monoclinic BaO5SiZr (C2/c) / HSE06 / a: 7.060 Å / b lattice parameter: 9.402 Å / c: 7.567 Å
CCr2Ga MAX phase (P63/mmc), substitutional zirconium on the gallium site, 25% Zr doping / r2SCAN / a: 2.866 Å / c: 12.75 Å / average nearest-neighbor distance at the 12-coordinate dopant site: 2.918 Å / change in cell volume per atom: 4.181 %
Sr2MgAu3Al4 (C222), Tl substituting for Al (site 1 of 3), 1 in 12 / r2SCAN / a: 6.347 Å / b lattice parameter: 6.326 Å / c: 11.06 Å / average nearest-neighbor distance at the 4-coordinate dopant site: 2.811 Å / change in cell volume per atom: 1.909 %
tetragonal FeNi2Rh (P4/mmm) / r2SCAN / a: 3.595 Å / c: 3.676 Å
Ga8P7As (Fmm2), Cd substituting for Ga (site 4 of 4), 1 in 24 / r2SCAN / a: 7.773 Å / b lattice parameter: 15.50 Å / c: 11.00 Å / average nearest-neighbor distance at the 4-coordinate dopant site: 2.507 Å / change in cell volume per atom: 0.841 %
orthorhombic Al2Cu4ScTi (Fddd), substitutional zirconium on the scandium site, site fraction 1/4 / r2SCAN / a: 8.582 Å / b lattice parameter: 8.583 Å / c: 12.17 Å / average nearest-neighbor distance at the 14-coordinate dopant site: 2.845 Å / change in cell volume per atom: 0.341 %
trigonal CeLi3Sb2 (P-3m1), substitutional magnesium on the lithium site (7-fold site), site fraction 1/27 / PBEsol / a: 4.544 Å / c: 7.258 Å / average nearest-neighbor distance at the 7-coordinate dopant site: 2.881 Å / change in cell volume per atom: 0.508 %
Nb2AsP (C2), W substituting for Nb (site 3 of 5), 1 in 16 / r2SCAN / a: 10.74 Å / b lattice parameter: 11.56 Å / c: 4.801 Å / average nearest-neighbor distance at the 6-coordinate dopant site: 2.549 Å / change in cell volume per atom: -0.691 %
NaBa3Ru2O9 (P-3m1) / r2SCAN / a: 5.743 Å / c: 7.101 Å
monoclinic AlAsGa2Sb2 (Pm), substitutional silicon on the gallium site (site 3 of 4), site fraction 1/8 / r2SCAN / a: 7.370 Å / b lattice parameter: 4.252 Å / c: 10.33 Å / average nearest-neighbor distance at the 4-coordinate dopant site: 2.548 Å / change in cell volume per atom: 0.382 %
NiCu2O4 (Fddd), Pd substituting for Ni, 1 in 4 / r2SCAN / a: 7.770 Å / b lattice parameter: 7.821 Å / c: 9.986 Å / average nearest-neighbor distance at the 4-coordinate dopant site: 2.025 Å / change in cell volume per atom: 2.421 %
triclinic C4Ge7Si5 (P1), substitutional phosphorus on the carbon site (site 1 of 4), site fraction 1/8 / r2SCAN / a: 3.607 Å / b lattice parameter: 6.294 Å / c: 12.25 Å / ⟨d_NN⟩ at the dopant site: 1.902 Å / change in cell volume per atom: 3.984 %
Ta8Ag (I4/mmm), Cd substituting for Ag, 1 in 5 / r2SCAN / a: 9.708 Å / c: 3.439 Å / average nearest-neighbor distance at the 14-coordinate dopant site: 3.076 Å / change in cell volume per atom: 0.342 %
monoclinic Al3Ga2Mg2 (C2/m), substitutional indium on the gallium site, site fraction 1/8 / r2SCAN / a: 9.527 Å / b lattice parameter: 4.049 Å / c: 6.748 Å / average nearest-neighbor distance at the 9-coordinate dopant site: 2.872 Å / change in cell volume per atom: 1.994 %
tau-AlMn (P4/mmm), substitutional antimony on the manganese site, site fraction 1/16 / r2SCAN / a: 2.723 Å / c: 3.766 Å / average nearest-neighbor distance at the 12-coordinate dopant site: 2.784 Å / change in cell volume per atom: 4.160 %
hexagonal Al2CuPtTi2 (P-6m2) / r2SCAN / a: 4.346 Å / c: 5.482 Å / crystal density: 7.561 g cm⁻³ / nearest-neighbor distance averaged over all atoms: 2.583 Å / shortest interatomic contact: 2.509 Å
Sc4GeCBi (P21/m) / r2SCAN / a: 6.249 Å / b lattice parameter: 6.263 Å / c: 7.940 Å
tetragonal PdZn8 (I4/mmm) / r2SCAN / a: 8.160 Å / c: 3.755 Å
trigonal Hf2SeTe3 (P-3m1), substitutional iodine on the selenium site, site fraction 1/6 / r2SCAN+D3(BJ) / a: 7.849 Å / c: 6.724 Å / average nearest-neighbor distance at the 3-coordinate dopant site: 3.026 Å / change in cell volume per atom: 1.313 %
monoclinic As2Ga7InP6 (Cm) / HSE06 / a: 25.85 Å / b lattice parameter: 3.940 Å / c: 6.828 Å / angle between the a and c axes of the conventional cell: 95.08 deg
Pt4SSe4Te3 (P1), Sb substituting for Pt (next to 1 S, 1 Se and 4 Te), 1 in 8 / rVV10 / a: 3.901 Å / b lattice parameter: 6.769 Å / c: 11.69 Å / average nearest-neighbor distance at the 6-coordinate dopant site: 2.872 Å / change in cell volume per atom: 3.609 %
tetragonal Co8Pt (I4/mmm) / r2SCAN / a: 7.598 Å / c: 3.562 Å
trigonal Ba3Hf2O9Sc (P-3m1) / PBEsol / a: 5.878 Å / c: 7.207 Å
GeMgO3 ilmenite, substitutional selenium on the germanium site, site fraction 1/8 / HSE06 / a: 4.979 Å / c: 13.76 Å / average nearest-neighbor distance at the 6-coordinate dopant site: 2.013 Å / change in cell volume per atom: 1.910 %